With transition-state theory on rev-vdW-DF2//r²SCAN+rVV10, we obtain for the reaction C2H5O* + H2O → EtOH + OH* at a full inhibitor layer of ethanol (bound by EtOH + OH* → C2H5O* + H2O; 5.7 per nm²) on native oxide of Co metal (wurtzite CoO(0001) model, 5.7 bridging OH groups per nm²) (1.40 nm² periodic slab, gas held at 10 Pa) (remark: r2SCAN+rVV10 missed its lab check on layers' densities and losses; includes a rearrangement of the surface; the loss may only thin the layer; the reference surface relaxed to a lower form; this method nearly closes the oxide's gap) a log10 of the site-normalised net rate (s⁻¹) at 150 °C, parallel reactions not considered of 1.7, a log10 of the site-normalised net rate (s⁻¹) at 250 °C, parallel reactions not considered of 1.4, a log10 of the site-normalised net rate (s⁻¹) at 350 °C, parallel reactions not considered of 1.3 and a log10 of the site-normalised net rate (s⁻¹) at 450 °C, parallel reactions not considered of 1.2. With transition-state theory on rev-vdW-DF2//r²SCAN+rVV10, we obtain for the reaction MoF6 → MoF5* + F* on Ru(0001), with a full layer of H in fcc hollows (1.01 nm² cell, gas at 10 Pa) (remark: this method missed its lab check on sticking probabilities; a structure isn't fully relaxed; another reaction may be faster; the product can fall back, so it assumes a further step that takes 1 s; the saddle may be that of another motion) a log10 of the site-normalised net rate (s⁻¹) at 150 °C, parallel reactions not considered of -25.8, a log10 of the site-normalised net rate (s⁻¹) at 250 °C, parallel reactions not considered of -22.9, a log10 of the site-normalised net rate (s⁻¹) at 350 °C, parallel reactions not considered of -20.8 and a log10 of the site-normalised net rate (s⁻¹) at 450 °C, parallel reactions not considered of -19.3. With transition-state theory on r²SCAN+rVV10, we obtain for HfCl4 adsorbed on a full inhibitor layer of aniline (bound by aniline → C6H6N* + ½ H2; 2.4 per nm²) on bare Ta(110) (1.23 nm² cell) (remark: not checked against measurements; with estimated vibrations) an activation energy of non-dissociative desorption at 250 °C (Arrhenius) of 0.94 eV, a lg(A/s⁻¹) for desorption of the undissociated molecule, T = 250 °C of 17.9, a log10 of the molecular desorption rate constant in s⁻¹ at 150 °C of 6.7, a log10 of the molecular desorption rate constant in s⁻¹ at 250 °C of 8.9 and a log10 of the molecular desorption rate constant in s⁻¹ at 350 °C of 10.3. With transition-state theory on rev-vdW-DF2//r²SCAN+rVV10, we obtain for the reaction [C4H9S]* + MoCl5 → Cl* + [C4H9S]MoCl4 at a full inhibitor layer of butanethiol (bound by BuSH → C4H9S* + ½ H2; 7.0 per nm²), less one molecule per cell, on bare Rh(111) slab (0.99 nm² periodic slab, gas held at 10 Pa) (remark: not checked against measurements; a higher saddle may lie on the way; a lower path may exist; each molecule is taken to wait as the bound ion; from a constrained structure, not a true saddle; its electronic state is in doubt; r2SCAN+rVV10's magnetism here may be an artefact; the adsorbed precursor is ionized, so this holds only at about one per cell; the reference layer relaxed to a lower form; the true top may be higher; with estimated vibrations) a log10 of the site-normalised net rate (s⁻¹) at 250 °C, parallel reactions not considered of -28.0, a log10 of the site-normalised net rate (s⁻¹) at 400 °C, parallel reactions not considered of -22.1 and a log10 of the site-normalised net rate (s⁻¹) at 550 °C, parallel reactions not considered of -18.3. Calculations on the reaction Ru(chd)(CO)2* + H2 → RuH(CO)2(chd·H)* (and then RuC8H10O2 leaves to the gas) on amorphous Ta2O5 with 4.7 OH per nm², carrying the product of Ru(chd)(CO)3 → Ru(chd)(CO)2* + CO (1.27 nm² cell) with r²SCAN+rVV10 (remark: one patch of a glass that a learned potential made; the precursor's own reaction is doubtful; the slab has a lower form) yield a r(H–C) for the bond formed, product structure of 1.17 angstrom and a r(Ru–H) for the bond formed, product structure of 1.66 angstrom. Calculations on the reaction C2H5* → C2H4 + H* at a full inhibitor layer of iodoethane (bound by EtI → C2H5* + I*; 1.7 per nm²) on clean TiN(100) (1.78 nm² surface unit cell) with transition-state theory on r²SCAN+rVV10 (remark: this method missed its lab check on layers' densities and losses) yield an Arrhenius activation energy for the forward reaction (250 °C) of 1.24 eV, a decadic logarithm of the prefactor k0 (in s⁻¹) for the forward step at 250 °C of 13.2, a log10 k_fwd (k_fwd in s⁻¹) at 250 °C of 1.2, a log10 of the rate constant of the reverse reaction in s⁻¹ at 250 °C of 8.9, an Arrhenius-form activation energy for release of the gaseous product from the surface at 250 °C of 0.70 eV and a log₁₀ of the Arrhenius prefactor for desorption of the gaseous reaction product, in s⁻¹, at 250 °C of 15.7. Calculations on the reaction C5H9O2* → C4H9* + CO2 at a full inhibitor layer of pivalic acid (bound by tBuCOOH → C5H9O2* + ½ H2; 3.4 per nm²) on bare Cu(111) slab (1.48 nm² surface unit cell) with transition-state theory on r²SCAN+rVV10 (remark: this method missed its lab check on layers' densities and losses; faster ways of decomposing weren't searched; with estimated vibrations) yield a log10 of the site-normalised net rate (s⁻¹) at 150 °C, parallel reactions not considered of -19.1, a log10 of the site-normalised net rate (s⁻¹) at 250 °C, parallel reactions not considered of -12.9, a log10 of the site-normalised net rate (s⁻¹) at 350 °C, parallel reactions not considered of -8.7 and a log10 of the site-normalised net rate (s⁻¹) at 450 °C, parallel reactions not considered of -5.7. With transition-state theory on optB88-vdW//r²SCAN+rVV10, we obtain for the reaction CoCp(CO)2 → Co(C5H5)(CO)* + CO* (CoCp(CO)2 = dicarbonyl(cyclopentadienyl)cobalt) at a full inhibitor layer of aniline (bound by aniline → C6H6N* + ½ H2; 2.0 per nm²) on bare Co(0001) (1.47 nm² cell, gas at 10 Pa) (remark: not checked against measurements; from a constrained structure, not a true saddle; the inhibitors move aside, over an unknown barrier; the top may be a constrained point on the way into the layer; with estimated vibrations) a log10 of the site-normalised net rate (s⁻¹) at 150 °C, parallel reactions not considered of 2.3, a log10 of the site-normalised net rate (s⁻¹) at 250 °C, parallel reactions not considered of 1.6 and a log10 of the site-normalised net rate (s⁻¹) at 350 °C, parallel reactions not considered of 1.2. Calculations on the reaction Ta(NtBu)(NMe2)3 → Ta(NtBu)(NMe2)2* + NMe2* (Ta(NtBu)(NMe2)3 = (tert-butylimido)tris(dimethylamido)tantalum) at a full inhibitor layer of butanethiol (bound by BuSH → C4H9S* + ½ H2; 6.1 per nm²) on bare W(110) slab (1.48 nm² periodic slab, gas held at 10 Pa) with transition-state theory on rev-vdW-DF2//r²SCAN+rVV10 (remark: not checked against measurements; from a constrained structure, not a true saddle; the final products' energy is unknown; with estimated vibrations) yield a log10 of the site-normalised net rate (s⁻¹) at 150 °C, parallel reactions not considered of -109.7, a log10 of the site-normalised net rate (s⁻¹) at 250 °C, parallel reactions not considered of -90.0 and a log10 of the site-normalised net rate (s⁻¹) at 350 °C, parallel reactions not considered of -76.7. Calculations on the reaction O-H* + Si3H8 → O-SiH(SiH3)2* + H2 on a-Al2O3 slab with 7.2 surface OH per nm² (1.11 nm² surface unit cell) with rev-vdW-DF2//r²SCAN+rVV10 (remark: r2SCAN+rVV10 missed its lab check on barriers; a higher saddle may lie on the way; an unconfirmed saddle; includes a surface proton's move; one patch of a glass that a learned potential made; other bonds change too; the slab has a lower form) yield a reaction barrier from the adsorbed state of 1.16 eV. Calculations on the reaction Mo(PhEt)2 → Mo(PhEt)* + PhEt (Mo(PhEt)2 = bis(ethylbenzene)molybdenum) on m-HfO2(-111) with surface chlorine in both bridging (6.9 nm⁻²) and terminal (2.3 nm⁻²) positions (1.31 nm² periodic slab, gas held at 10 Pa) with transition-state theory on HSE06-D3(BJ)//r²SCAN+rVV10 (remark: not checked against measurements; includes the strain of a crowded layer) yield an Arrhenius-form activation energy for release of the gaseous product from the surface at 250 °C of 0.66 eV and a base-10 logarithm of the product desorption rate constant in s⁻¹ at 250 °C of 10.3. With transition-state theory on HSE06-D3(BJ)//r²SCAN+rVV10, we obtain for the reaction C6H11O* + H* → C6H12O at a full inhibitor layer of 3-hexyne (bound by hexyne + H* → C6H11*; 2.7 per nm²) on amorphous WO3 with an OH density of 4.1 nm⁻², as a model of native W oxide (1.46 nm² surface unit cell) (remark: r2SCAN+rVV10 missed its lab check on layers' densities and losses; one patch of a glass that a learned potential made; the loss may only thin the layer) a log10 of the site-normalised net rate (s⁻¹) at 150 °C, parallel reactions not considered of -9.1, a log10 of the site-normalised net rate (s⁻¹) at 250 °C, parallel reactions not considered of -4.9, a log10 of the site-normalised net rate (s⁻¹) at 350 °C, parallel reactions not considered of -2.1 and a log10 of the site-normalised net rate (s⁻¹) at 450 °C, parallel reactions not considered of -0.1. With rev-vdW-DF2//r²SCAN+rVV10, we obtain for tetrakis(dimethylamido)hafnium adsorbed on a full inhibitor layer of 1,2-ethanedithiol (bound by ethanedithiol + NH2* → C2H5S2* + NH3; 3.4 per nm²), less one molecule per cell, on amorphous Si3N4 surface with 4.3 NH2 nm⁻² and 4.3 NH nm⁻² (1.16 nm² surface unit cell) (remark: not checked against measurements; one patch of a glass that a learned potential made; the reference layer relaxed to a lower form; the slab has a lower form) an energy of molecular adsorption, with negative values meaning bound of -0.79 eV. Calculations on Mo(CO)6 adsorbed on a full inhibitor layer of (dimethylamino)dimethyl(octyl)silane (bound by SiMe2(nOct)(NMe2) → SiC12H28N* + ½ H2; 2.6 per nm²) on bare Mo(110) slab (1.54 nm² surface unit cell) with transition-state theory on optB88-vdW//r²SCAN+rVV10 (remark: not checked against measurements; with estimated vibrations) yield an activation energy of non-dissociative desorption at 250 °C (Arrhenius) of 0.66 eV, a log10 of the molecular desorption rate constant in s⁻¹ at 150 °C of 8.5, a log10 of the molecular desorption rate constant in s⁻¹ at 250 °C of 10.1 and a log10 of the molecular desorption rate constant in s⁻¹ at 350 °C of 11.1. With transition-state theory on optB88-vdW//r²SCAN+rVV10, we obtain for tetrakis(dimethylamido)hafnium adsorbed on a full inhibitor layer of acetylacetone (enol) (bound by Hacac + OH* → C5H7O2* + H2O; 2.5 per nm²), less one molecule per cell, on disordered RuO2 on Ru(0001) with an OH density of 3.8 nm⁻² (ruthenium native-oxide model) (1.57 nm² surface unit cell) (remark: not checked against measurements; its electronic state is in doubt; one patch of a glass that a learned potential made; with estimated vibrations) an activation energy of non-dissociative desorption at 250 °C (Arrhenius) of 1.66 eV, a log10 of the molecular desorption rate constant in s⁻¹ at 150 °C of -0.7, a log10 of the molecular desorption rate constant in s⁻¹ at 250 °C of 3.1 and a log10 of the molecular desorption rate constant in s⁻¹ at 350 °C of 5.6. With ωB97M-V//r²SCAN+rVV10, we obtain for MoO2Cl2 adsorbed on a full inhibitor layer of phenol (bound by phenol + OH* → C6H5O* + H2O; 4.1 per nm²), less one molecule per cell, on a-SiO2 slab with 4.1 surface OH per nm² (1.45 nm² surface unit cell) (remark: not checked against measurements; one patch of a glass that a learned potential made; the slab has a lower form) an energy of molecular adsorption, with negative values meaning bound of -0.60 eV.